zinc-blende aluminum phosphide in F-43m, Si_i center, q = +2, no scattering by free electrons or holes by HSE06 (partly with r2SCAN force constants) + T-matrix and Boltzmann transport (remark: the same calculation in r2SCAN missed its lab check on dopants that give free carriers; the defect's scattering is probably a little low; rough, as an atom is too loosely held to be harmonic) → defect density required to reduce the lattice thermal conductivity by 10% at 300 K 3.2e+18 cm^-3, defect density required to reduce the lattice thermal conductivity by 50% at 300 K 5.1e+19 cm^-3
rock salt Ga0.75Sc0.25N with Y on 16.7% of the cation sites, stress-free, one quasi-random Ga28Sc12Y8N48 cell by HSE06 on r2SCAN+rVV10 geometries (remark: this method missed its lab check) → computed E_gap (counting any defect levels) 2.6 eV
amorphous mixed oxide of indium, gallium and zinc in the atomic proportions 5:1:3, O atom (bonded to 1 In, 1 Ga and 1 Zn; 2.99 Å from the defect) at an O vacancy (charge 0; the missing O was bonded to 2 In, 1 Ga and 1 Zn; nearest metals Ga at 1.7 Å, Zn at 1.7 Å, In at 2.5 Å, In at 3.0 Å and Ga at 3.5 Å) by r2SCAN (remark: not checked against measurements; a learned potential made the glass; with the core hole its sign may differ) → initial-state contribution to the O 1s binding energy shift from the average over O atoms in the defect-free film -0.30 eV, change in the atom's initial-state O 1s binding energy on introducing the defect -0.09 eV
hydroxylated α-cristobalite SiO2(101) with 4.9 single silanols per nm², reaction O-WCl4* + H2O → O-WCl3(OH)* + HCl (co-reactant's ligand exchange; following O-H* + WCl5 → O-WCl4* + HCl; the grafted W is bonded to one O and one OH of the surface), in-plane supercell area 1.63 nm² by rev-vdW-DF2//r2SCAN+rVV10 (remark: not checked against measurements) → E_ads before reaction (negative = bound) -1.23 eV, reaction energy after desorption of the gaseous product, relative to the separated reactants 0.18 eV, energy change from the separated reactants to the separated products, at the energetically preferred site found -0.15 eV, reaction energy from separated reactants to adsorbed products, before desorption -0.20 eV, energy of desorption of the gaseous product 0.38 eV
4H-silicon carbide, diffusion of the Bi_Si-Vac_Si complex, path: the lowest for long-range travel within one plane, charge +1 by HSE06 (remark: not checked against measurements) → barrier height for migration 7.06 eV
low-density amorphous InGaZnO4 (4.75 g/cm³), Ga atom (bonded to 4 O; 3.10 Å from the defect) at interstitial H (charge +1; as a hydroxyl; nearest metals Ga at 2.2 Å, Zn at 2.3 Å, Zn at 2.4 Å, In at 3.1 Å and Ga at 3.1 Å) by HSE06 on r2SCAN geometries (remark: such values missed their lab check; a learned potential made the glass; includes a lasting rearrangement of the glass; the sign means little, as η is near 1) → ⁷¹Ga quadrupole coupling C_Q (eQV_zz/h) 15.0 MHz
Hf3Ni2Si3 in Cmcm, crystal structure from r²SCAN, cell edges a, b, c in order of increasing length by HSE06 → resistivity–mean free path product for transport along a, constant-λ approximation 28.2 ×10⁻¹⁶ Ω m², product of bulk resistivity and electron mean free path for current along b, with constant mean free path 15.6 ×10⁻¹⁶ Ω m², ρ₀λ product along c (constant mean free path approximation) 16.3 ×10⁻¹⁶ Ω m², constant-mean-free-path ρλ (harmonic mean over the three principal axes) 18.6 ×10⁻¹⁶ Ω m²
copper dialuminide in I4/mcm, Al_Cu center by PBEsol + dilute-defect thermodynamics with r2SCAN vibrations (remark: not checked against measurements) → log10 of the equilibrium defect concentration per lattice site at 400 °C in the stoichiometric crystal -4.8, lg cd at thermal equilibrium, 400 °C, +0.2 at.% Al off stoichiometry, cd per lattice site -2.7, lg cd at thermal equilibrium, 400 °C, +0.2 at.% Cu off stoichiometry, cd per lattice site -6.8
amorphous In-Ga-Zn oxide (In:Ga:Zn = 1:3:2), O atom (bonded to 3 Ga and 1 Zn; 3.05 Å from the defect) at an O vacancy (charge +2; the missing O was bonded to 2 In, 1 Ga and 1 Zn; nearest metals In at 2.1 Å, Ga at 2.2 Å, Zn at 2.5 Å, Zn at 3.6 Å and In at 3.6 Å) by HSE06 on r2SCAN geometries (remark: such values missed their lab check; a learned potential made the glass) → oxygen-17 quadrupolar coupling C_Q -3.92 MHz
SiH2Cl* → SiH2* + Cl* on Mo(110) by rev-vdW-DF2 (remark: the saddle is mainly another motion than the bond's breaking) → stretched Si-Cl bond length in the TS geometry (bond breaking) 2.12 Å, abs(ν_imag) at the TS, rigid slab 85 cm⁻¹, Bader charge on the adsorbate in the transition state (net) -0.48 e, zero-point energy correction to the forward activation energy 0.04 eV
β-Si3N4(0001) (NH2: 6.0 nm⁻², NH: 6.0 nm⁻²), band of the rock of CH3 bonded to N (mixed with the Hf-N stretch of N bonded to two C and Hf; the 4th highest in wavenumber of 4 such; one mode per cell) at the reacting site after the step N-H* + HfCp(NMe2)3 → N-Hf(C5H5)(NMe2)2* + HNMe2, 1.5 nm² per periodic cell by r2SCAN+rVV10 (remark: such values missed their lab check in r2SCAN+rVV10; the product may have lower forms; less sure, as it couples to atoms that were held) → wave number (harmonic) 535 cm⁻¹, vibrational wavenumber in the harmonic approximation with hydrogen exchanged for deuterium 468 cm⁻¹
CaHfO3 crystallized in a perovskite lattice, (110) film, -2% biaxial epitaxial strain, Pnma by LDA (remark: not checked against measurements) → strain energy relative to the unstrained cell 21.7 meV per formula unit, average in-plane stress (tensile positive) -4.0 GPa
gas-phase dissociative electron attachment e⁻ + ZnH(NEt2) → ZnH + NEt2⁻ by r2SCAN-D4//ωB97X-D3(BJ) (remark: not checked against measurements) → thermochemical threshold at 0 K 2.27 eV
free-standing GeO2(001) (α-PbO2-type parent phase, Pbcn, No. 60, thickness of 10 cation layers), Miller indices referred to a 4.3 × 5.3 × 4.8 Å cell, clean surface by r2SCAN on r2SCAN+rVV10 geometries (remark: not checked against measurements) → surface formation energy (mean of both faces) 1.6 J/m^2, relative energy E_rel (bulk P42/mnm rutile = 0) 333.6 meV per cation, excess energy of the underlying bulk polymorph over bulk rutile (P42/mnm) 108.8 meV per cation, abs(E_vac(top face) − E_vac(bottom face)) 0.00 eV
ditantalum nitride in P-31m, O trapped at a vacancy of N, energetically most favorable N site by r2SCAN (remark: not checked against measurements) → common logarithm of the vacancy content per matrix atom that puts half of the O in O–vacancy complexes at 100 °C -25.8, common logarithm of the vacancy content per matrix atom that puts half of the O in O–vacancy complexes at 400 °C -14.5, common logarithm of the vacancy content per matrix atom that puts half of the O in O–vacancy complexes at 800 °C -9.3
W(CO)6 adsorbed at the bare (010) face of β-Ga2O3, not dissociated, surface concentration 0.73E14 cm-2 by r2SCAN+rVV10 (remark: not checked against measurements; the surface is metastable, as it has a lower form) → binding energy to the surface (negative if bound) -1.73 eV